Within r2SCAN+rVV10, amorphous Al54Ba25Si16Sr5 oxide (remark: a learned potential made the glass; this method failed its lab check; its conductivities tend to be low) is found to have an Allen–Feldman κ at 100 K of 0.349 W m-1 K-1, an Allen–Feldman κ at 150 K of 0.481 W m-1 K-1, an Allen–Feldman κ at 200 K of 0.574 W m-1 K-1, an Allen–Feldman κ at 250 K of 0.640 W m-1 K-1, an Allen–Feldman κ at 400 K of 0.749 W m-1 K-1 and an Allen–Feldman κ at 500 K of 0.785 W m-1 K-1.